First-principles data

| crystal | space group | system | theory | result |
|---|---|---|---|---|
| tetragonal CHfN₂Ta₂ | #107 | - | r2SCAN meta-GGA | density 14.35 g/cm³; mean distance to the nearest neighbour 2.189 Å; lattice constant a 3.144 Å; lattice constant c 13.59 Å; mean distance from the Ta site to its 6 nearest neighbours 2.248 Å |
| orthorhombic AlIn₂N₄Y | #65 | - | B1WC | calculated smallest direct gap 1.413 eV |
| tetragonal NiPt₅Ti | #123 | - | r2SCAN meta-GGA | formation energy -0.36 eV per atom |
| Cu4Mg2SiGeS8 | Pm | - | r2SCAN meta-GGA | hole mass (harmonic mean over directions) 0.779 m_e |
| SnPb2Si5 | Cm | - | DFT (PBEsol) | bulk modulus 59 GPa |
| tetragonal ordered Mg₀.₂₅Cd₀.₂₅Zn₀.₅S | #111 | - | r2SCAN meta-GGA | lowest optical phonon at the zone centre (negative if imaginary) 70.88 cm⁻¹; mean lattice thermal conductivity at 300 K 11.11 W/(m K); lattice thermal conductivity across the c axis at 300 K 11.49 W/(m K); lattice thermal conductivity along the c axis at 300 K 10.35 W/(m K); mean lattice thermal conductivity at 300 K with a single isotope of each element 11.62 W/(m K) |
| trigonal AlInN₃Sc | #156 | -1% biaxial strain in the (0001) plane | HSE06 hybrid DFT | calculated smallest direct gap 3.443 eV; energy relative to the unstrained cell 3.854 meV/atom; mean in-plane stress, positive in tension -5.529 GPa |
| tetragonal CaCu₂S₄Si | #121 | - | PET-OMAD-S (machine-learned potential) | shear modulus (Hill average) 15.59 GPa; Young's modulus (Hill average) 43.26 GPa; elastic constant C11 114.5 GPa; elastic constant C12 75.75 GPa; elastic constant C13 61.90 GPa; elastic constant C33 54.40 GPa |